Computed values

We ran PBEsol on CdZn3S4 (Amm2) (+0.8% (001) biaxial strain) and found that its lowest zone-center optical phonon frequency (negative if imaginary) is 51.06 cm⁻¹, its mean electronic dielectric constant ε∞ is 6.205 and its n_avg (long-wavelength limit, mean over directions) is 2.491.